Calculations on Ge1 O8 Sn3 (P2) (under uniaxial strain of +2% in the [010] direction, other dimensions fixed) with MACE-MPA-0 (machine-learned potential) yield a total energy per atom referenced to zero strain of 3.868 meV atom⁻¹ and a uniaxial stress (+ tensile, − compressive) of 5.256 GPa. With PBEsol, we obtain for Cd2 S1 Se2 Te1 Zn2 (P3) a CBM effective mass of 0.09 m0. Calculations on Ti8Al4CN3 (P-3m1) (+0.75% biaxial strain in the (10-10) plane) with PET-OMat-S (machine-learned potential) yield a total energy per atom referenced to zero strain of 1.538 meV atom⁻¹ and an average in-plane stress (tensile positive) of 2.376 GPa. Calculations on O9 Pb3 Sn1 Ti2 (Cm) with PBEsol yield a formation energy per atom of -2.06 eV atom⁻¹.